Calculated properties

crystal & symmetry & system & method & result \\
\hline
HfZrBi intermetallic & Pnma & substitutional magnesium on the bismuth site, substitution level 1/8 & MS-B86bl & density of states within about 0.4 eV of the Fermi level 0.881 states/eV per atom \\
Y3C & Immm & (010) surface, 5.0 Å film & HSE12s & work function 2.62 eV \\